First-principles data

β-cristobalite O₂Si [I-42d], (110)-oriented surface, thickness t = 7.1 Å by r²SCAN (remark: doubtful: it includes the strain energy of another functional's geometry) => surface energy 2.14 J/m² [experiment: O2Si (phase not stated): mean surface energy = 0.307 J/m² (silica)]
AgAu₂CuSn₂ [Immm], (100)-oriented surface, thickness t = 6.0 Å by PET-OMat-S (machine-learned potential) => surface energy 0.65 J/m²
CHfNTi [R-3m], (11-20)-oriented surface, thickness t = 7.8 Å by GGA-PBE (remark: doubtful: it includes the strain energy of another functional's geometry) => surface energy 3.19 J/m²
AlAsGeSe [P4/mmm], (110)-oriented surface, thickness t = 10.9 Å by rVV10 (remark: doubtful: it includes the strain energy of another functional's geometry) => surface energy 0.39 J/m²
HfPtSi [Pnma], (001)-oriented surface, thickness t = 18.7 Å by GGA-PBEsol => surface energy 2.64 J/m²
HgTe [F-43m], (110)-oriented surface, thickness t = 9.2 Å by GGA-PBE (remark: doubtful: it includes the strain energy of another functional's geometry) => surface energy 0.09 J/m²
Pb₃S₂Se [P-3m1], (11-20)-oriented surface, thickness t = 8.4 Å by BLYP (remark: doubtful: it includes the strain energy of another functional's geometry) => surface energy 0.08 J/m²
fluorite-type CoSi2 [Fm-3m], (111) surface, 12.2 Å film by LDA => surface energy 1.79 J/m²
theta-Al2O3 [C2/m], (100) surface, 22.9 Å film by GGA-PBEsol => surface energy 0.77 J/m² [experiment: Al2O3 (phase not stated): mean surface energy = 0.905 J/m² (polycrystal)]
B₂CoFe [Amm2], (010)-oriented surface, thickness t = 7.2 Å by r2SCAN+rVV10 (remark: doubtful: it includes the strain energy of another functional's geometry) => surface energy 3.38 J/m²
HfTiO4 [C2/m], (001) surface, 7.2 Å film by MACE-MPA-0 (machine-learned potential) => surface energy 0.76 J/m²
B33 NiZr [Cmcm], (001)-oriented surface, thickness t = 10.0 Å by r²SCAN (remark: doubtful: it includes the strain energy of another functional's geometry) => surface energy 2.04 J/m²
β-P₂W, (010)-oriented surface, thickness t = 22.4 Å by PET-MAD-S 1.6 (machine-learned potential) => surface energy 1.31 J/m²
NiP [Pbca], (010)-oriented surface, thickness t = 10.3 Å by PET-OMat-S (machine-learned potential) => surface energy 0.79 J/m²
Pd [Fm-3m], (111)-oriented surface, thickness t = 13.4 Å by revPBE (remark: doubtful: it includes the strain energy of another functional's geometry) => surface energy 1.26 J/m² [experiment: Pd (fcc, Fm-3m): mean surface energy = 2.1 J/m²]
Cu₆Ni [C2/m], (100)-oriented surface, thickness t = 4.1 Å by LDA (remark: doubtful: it includes the strain energy of another functional's geometry) => surface energy 2.03 J/m²
Pb3Se2Te [Immm], (100) surface, 8.9 Å film by GGA-PBEsol (remark: doubtful: it includes the strain energy of another functional's geometry) => surface energy 0.31 J/m²
BPTa₂ [R-3m], (11-20)-oriented surface, thickness t = 6.7 Å by SevenNet-0 (machine-learned potential) => surface energy 2.41 J/m²
O₄SiTi [Cmmm], (010)-oriented surface, thickness t = 15.6 Å by LDA => surface energy 1.39 J/m²
Ag₂Pd [Immm], (001)-oriented surface, thickness t = 8.6 Å by PET-MAD-S 1.6 (machine-learned potential) => surface energy 1.18 J/m²
ordered SnS₀.₅Te₀.₅ [R-3m], (11-20)-oriented surface, thickness t = 6.4 Å by PW91 (remark: doubtful: it includes the strain energy of another functional's geometry) => surface energy 0.39 J/m²
CHf₃N₃Ti [P4mm], (110)-oriented surface, thickness t = 9.0 Å by GGA-PBE => surface energy 1.44 J/m²
Ga₂InN₃ [Cmc2₁], (100)-oriented surface, thickness t = 9.9 Å by GGA-PBEsol => surface energy 1.75 J/m²
GeIr [Pnma], (010)-oriented surface, thickness t = 3.6 Å by GGA-PBEsol => surface energy 1.38 J/m²
Ni₃Pd [Pmmm], (110)-oriented surface, thickness t = 4.1 Å by WC (remark: doubtful: it includes the strain energy of another functional's geometry) => surface energy 2.27 J/m²
Ga₃Li [Pm-3m], (111)-oriented surface, thickness t = 9.3 Å by SCAN (remark: doubtful: it includes the strain energy of another functional's geometry) => surface energy 0.61 J/m²
CaCd₂P₂ [P-3m1], (11-20)-oriented surface, thickness t = 6.5 Å by PET-OMAD-S+D3(BJ) (machine-learned potential) => surface energy 1.23 J/m²
TiSi2-type Ge₂Ti, (001)-oriented surface, thickness t = 4.4 Å by GGA-PBE => surface energy 1.33 J/m²
BeS₃SeZn₃ [P3m1], (11-20)-oriented surface, thickness t = 7.5 Å by PET-OMat-S (machine-learned potential) => surface energy 0.24 J/m²
ordered ReNi₂Ga₀.₅Al₀.₅ [C2/m], (100)-oriented surface, thickness t = 7.1 Å by GGA-PBEsol => surface energy 2.55 J/m²
fcc Ni, (111)-oriented surface, thickness t = 4.1 Å by MEAM (force field) => surface energy 1.59 J/m² [experiment: Ni (Fm-3m): mean surface energy = 2.28 J/m²]
ordered Sn₀.₅Ge₀.₅Se₀.₅Te₀.₅ [R3m], (11-20)-oriented surface, thickness t = 6.3 Å by MACE-MPA-0 (machine-learned potential) => surface energy 0.34 J/m²